Calculated properties

rev-vdW-DF2 run on bare Ru(0001) surface, ordered monolayer of the carboxylic acid C13H26O2 (R-COOH → RCOO* + ½ H2, R = dodecyl), molecules packed at 4.54 per nm², 2 to a cell (remark: this kind of calculation missed its lab check; such changes were mostly too negative) finished: change in work function on coating = -1.52 eV
r2SCAN+rVV10 run on F-substituted monolayer MoS2 with 11.5 S atoms per nm² replaced, removal of one surface atom as MoF6(g), surface unit cell of 1.40 nm² (remark: not checked against measurements; an upper bound) finished: removal energy (at the easiest site found, with any ligands taken from the surface) = 12.31 eV
r²SCAN run on a-In–Ga–Zn–O with cation ratio In:Ga:Zn = 2:2:1, In atom (bonded to 6 O; 2.75 Å from the defect) at interstitial H (charge +1; as a hydroxyl; nearest metals In at 2.5 Å, In at 2.7 Å, In at 2.7 Å, In at 2.7 Å and Zn at 2.7 Å) (remark: not checked against measurements; a learned potential made the glass; includes a lasting rearrangement of the glass; without the cell's charged background, about 0.2 eV higher per unit of positive charge; with the core hole its sign may differ) finished: initial-state In 1s binding-energy shift (relative to its element's mean in the defect-free film) = -0.05 eV, initial-state In 1s binding-energy shift (relative to the same atom without the defect) = 0.12 eV
harmonic transition-state theory on RPBE//rev-vdW-DF2 run on reaction Ru(EtCp)* + H* → Ru* + EtCpH* on Ru/Si-terminated CsCl-type RuSi(110), EtCpH: 1-ethylcyclopentadiene (remark: the saddle has no imaginary mode on a rigid slab; close to its periodic image, so may depend on the cell's size; the saddle is only one stage's, and another may be higher; the barrier may be too low, as DFT didn't follow the whole path; DFT didn't follow the whole path) finished: log10 of the forward rate constant in s⁻¹ (200 °C, per site at unit coverages) = -23.3, log10 of the forward rate constant in s⁻¹ (300 °C, per site at unit coverages) = -17.3, log10 of the forward rate constant in s⁻¹ (400 °C, per site at unit coverages) = -13.1, log10 of the backward rate constant in s⁻¹ (300 °C, per site at unit coverages) = 1.0
HSE06 (relaxed in HSE06) run on interstitial water molecule (undissociated or as an OH pair) in a-InGaZnO4, mean of void-adjacent sites (remark: a learned potential made the glass; not checked against measurements, and a related check on crystals missed) finished: energy as two hydroxyls less that as the whole molecule = -0.33 eV
rev-vdW-DF2//r2SCAN+rVV10 run on a-HfO2 with an OH site density of 6.7 sites/nm², reaction WF6 → WF5* + F*, 1.19 nm² surface unit cell (remark: r2SCAN+rVV10 missed its lab check on barriers; a higher saddle may lie on the way; includes a rearrangement of the surface; one patch of a glass that a learned potential made; other bonds change too) finished: activation barrier (from the adsorbed state) = 0.66 eV
RPBE//r2SCAN+rVV10 run on fluorinated wurtzite ZnO(0001), with 5.6 bridging F per nm², etch step *ZnF + HF(g) → *ZnF-F + H (on 1 O) (HF splitting its H-F bond), at a site with one O that starts bonded to Zn at 1.93, Zn at 1.93, Zn at 1.93 and Zn at 1.98 Å, 1.08 nm² cell (remark: not checked against measurements; other bonds change too; the polar slab has an unscreened field) finished: energy of the same dissociation (from the separated reactants to its lowest product found, which may be bonded otherwise than in the equation) = -0.34 eV
ωB97M-V//ωB97X-D3(BJ) run on gaseous CuF(OH), name: fluoro(hydroxo)copper (remark: not checked against measurements; a ground state's spin is unsure) finished: adiabatic ionization energy = 11.13 eV
HSE06 on r2SCAN geometries run on In2O3 in the amorphous state, O atom (bonded to 3 In; 3.89 Å from the defect) at interstitial H (charge -1; as a hydroxyl; nearest metals In at 2.6 Å, In at 2.7 Å, In at 2.7 Å, In at 2.8 Å and In at 2.9 Å) (remark: such values missed their lab check; a learned potential made the glass; it may ionize in a larger cell; metals trap two of the electrons, and in HSE06 such forms are almost never as stable as charge +1) finished: quadrupole coupling C_Q of ¹⁷O = 5.91 MHz
ωB97M-V//ωB97X-D3(BJ) run on the gas-phase dissociative electron attachment e⁻ + Co(O2CH) → Co + O2CH⁻ (remark: not checked against measurements) finished: thermochemical threshold energy at 0 K = 0.70 eV
r²SCAN run on Pca2₁ HfO2 with Y on 6.25% and Ta on 6.25% of the cation sites, no applied stress, random alloy modelled by one Hf28Y2Ta2O64 SQS, single-domain, axis convention: 1 the longest axis, 3 parallel to P on the fluorite-referenced branch (remark: not checked against measurements) finished: elastic constant C11 = 370 GPa, elastic constant C22 = 407 GPa, elastic constant C33 = 398 GPa, elastic constant C23 = 131 GPa, elastic constant C13 = 108 GPa, elastic constant C12 = 142 GPa
rev-vdW-DF2 run on reaction AlCl3* → AlCl2* + Cl* on Al-terminated θ-CuAl2(001) precovered with 15.7 Al per nm², 1.46 nm² surface supercell (remark: this method missed its lab check on clean surfaces' barriers) finished: activation barrier from the adsorbed reactant = 0.22 eV, energy of the transition state relative to the gas-phase reactant = -1.43 eV, energy of the transition state less that on the clean surface, both relative to the gas = 0.12 eV